DFT results

| Compound | System | Theory | Remark | Axial hyperfine parameter b of ⁹¹Zr (defined by A∥ = a + 2b) [MHz] |
|---|---|---|---|---|
| m-zirconium oxide | Os$_{\mathrm{Zr}}$ defect, charge 0, spin 1, about C1 symmetry, nucleus: Zr with 7 O at 2.06 to 2.33 Å, 3.36 Å from the atom with the most spin | DD-PBE0 on HSE06 geometries | hardly checked against measurements for such a metal; the isotropic part lacks core polarization | -0.72 |